First-principles data

a shorted capacitor of polar (Pca21) HfO2 (001) between W(110) electrodes, 8 cation planes thick, bcc W strained to fit the film, abrupt single-domain model, polarization counted from cubic fluorite, with 1/2 H added for each outermost cation at its top interface, polarized toward the top interface by LDA on r²SCAN+rVV10 geometries (remark: not checked against measurements; includes any change in the interface's reconstruction) => ΔE relative to the stoichiometric interface, H2 reference at 0 K, uncorrected -0.85 eV per H added
short-circuited capacitor of orthorhombic Pca2_1 Hf0.5Zr0.5O2(001) with NbN(001) electrodes, 8 cation layers, ordered alloy, rock-salt NbN strained to match the film, abrupt interfaces, single domain, polarization referenced to cubic fluorite by PBEsol with a finer k-mesh on r²SCAN+rVV10 geometries (remark: the same calculation in r2SCAN+rVV10 missed its lab check; the electrode is strained by up to 6.6%; includes any change in the interface's bonding) => n-type Schottky barrier for P away from the electrode relative to P toward it 1.10 eV
initially clean Si(100)-p(2×2) with buckled dimers after adsorption of 1.7 S atoms per nm², reaction H2S(g) → S(surface) + H2(g), 1.18 nm^2 surface supercell by rev-vdW-DF2//r²SCAN+rVV10 (remark: r2SCAN+rVV10 missed its lab check on metals) => integral reaction energy at this coverage, averaged from zero coverage -1.57 eV
homogeneous gas-phase protolytic reaction between GeClI3 and HI producing GeI4 and HCl by ωB97M-V//ωB97X-D3(BJ) => ΔH_rxn at 298 K -8.5 kJ mol⁻¹, ΔGr at 1 bar and 100 °C -1.7 kJ mol⁻¹, ΔGr at 1 bar and 200 °C 0.6 kJ mol⁻¹, ΔGr at 1 bar and 300 °C 2.9 kJ mol⁻¹, ΔGr at 1 bar and 400 °C 5.3 kJ mol⁻¹
reactant complex of the gas-phase ligand exchange Rh(acac)(cod) + Al(CH3)2Cl → Rh(cod)Cl + Al(acac)(CH3)2, singlet; acac: acetylacetonate, cod: 1,5-cyclooctadiene by r²SCAN-D4//ωB97X-D3(BJ) (remark: not checked against measurements) => enthalpy at 298 K with respect to the infinitely separated reactants -90.1 kJ mol⁻¹
SiHI2 on Ni/Si-terminated NiSi(111) with 5.2 preadsorbed I atoms/nm², cell cross-section 1.16 nm^2 by optB88-vdW//rev-vdW-DF2 (remark: the same calculation in rev-vdW-DF2 missed its lab check on clean surfaces; the layer rearranges into a higher form than its reference, and a lower one may exist; an adsorbed state may be short-lived) => ΔE_form with HI, SiH4 and H2 gases as the energy reference -1.53 eV, change in adsorption energy relative to the clean surface (positive = weaker binding) 1.27 eV
α-cristobalite SiO2(101) surface with 4.9 single silanol groups per nm², C atom (in C10H16, which has no bond to the surface; bonded to 3 H and C; one of 5 alike) of reacted Sr(C5Me5)2 (split into C10H15Sr (on O) and C10H16 (with H from the slab, with no bond to the surface)), adsorption density 0.61 nm⁻² by r²SCAN on r²SCAN+rVV10 geometries (remark: other products may be lower) => ground-state partial charge on C from Bader analysis 0.05 e, Bader atomic charge q(C) in the core-hole final state, hole charge counted -1.10 e, adsorbate's uptake of Bader electrons in response to core ionisation (overstates the charge transfer) 0.05, range of initial-state C 1s core-level shifts among like atoms (max − min) 0.30 eV
amorphous InGaZnO4 surface at a coverage of 6.9 OH per nm², surface O atom (bonded to Ga and In, and to Hf of the adsorbate; 0.4 Å below the adsorbate-free surface's top heavy atom) beside reacted Hf(NEtMe)4 (turned into C12H33HfN4 (with H from the slab, on Ga and O)), adsorption density 0.43 nm⁻² by HSE06 ΔSCF on r²SCAN+rVV10 geometries (remark: its lab check passed, but had no case like this; one small patch, and a learned potential made the glass; the surface is metastable, as it has a lower form; other products may be lower) => O 1s core ionization energy (relative to the vacuum level of the surface with no adsorbate, calibrated using one experimental peak) 534.54 eV, ΔBE(O 1s) vs. the substrate peak 0.00 eV
Si0.5Ge0.5(100) (2×1), H-capped on every dimer atom, with 13.1 nm⁻² of extra O added, recoil ejection of H from the surface, primary knock-on atom H in the topmost position, 1 H–O bond to the slab, directed along the normal toward vacuum, 1.22 nm² cell, 0 K by r²SCAN => d(H–O) for the bond to the surface before the kick 0.96 angstrom, atoms-in-molecules (AIM) charge on the kicked H before the impulse 0.66 e, avg. Bader charge (bonded O neighbors, pre-kick) -1.46 e
borophosphosilicate glass with three B and two P to 14 Si (modelled as Si28B6P4O75), reaction P=O + H2 → P(H)-OH of one molecule with one P=O bond, at one 1.45 Å bond picked as typical, with the attacked P bonded to O at 1.45, O at 1.56, O at 1.56 and O at 1.58 Å, and the double bond's O to 1 P by transition-state theory on r²SCAN+rVV10 (remark: not checked against measurements; the glass is a bond-switching model; may be several orders of magnitude too high; no tunnelling or back reaction) => log10(k/s⁻¹) at 25 °C, with the molecule already next to the bond -18.3, reaction rate per bond at 25 °C in equilibrium with a gas reservoir at 1 bar (log10 of the value in s⁻¹) -30.6
zinc-blende InP [F-43m], C on P's site next to a vacancy of P, in its lowest form at each charge by DD-r²SCAN => (+2/0) level relative to the valence band maximum 0.41 eV, rate of change with pressure of ET − EV for the (+2/0) level -103 meV/GPa, pressure coefficient of EC − ε(+2/0) 191 meV/GPa
Ta2AlC [P63/mmc], Cd replacing Ta by optB86b-vdW on r²SCAN geometries (remark: not checked against measurements) => defect formation energy of dissolved Cd, chemical potentials fixed by bulk Cd and bulk Ta 3.32 eV